Computed values

DFT (r2SCAN) predicts that the (001) face of YZnAsO (#129) (terminated by a half layer of Zn, with As beneath, from the bulk band edges) has an ionization potential of 4.84 eV.

hybrid DFT (HSE06) gives the (010) face of Ca$_2$PtO$_4$ (#55) (O-terminated, with Pt beneath, from the bulk band edges) an ionization potential of 6.76 eV.